Task: estimate the HSE06-D3(BJ)//r2SCAN+rVV10 result for the reaction Al(Me2amd)2* + F* + H(Me2amd)(g) → Al(Me2amd)3* + HF(g) (Me2amd = N,N'-dimethylacetamidinate) at the added Al atom (originally bonded to 5 F) on α-AlF3(01-12) with one added AlF3 unit (1.92 nm² cell) (remark: not checked against measurements; a state may be metastable).
Answer: ΔE of ligand uptake 1.08 eV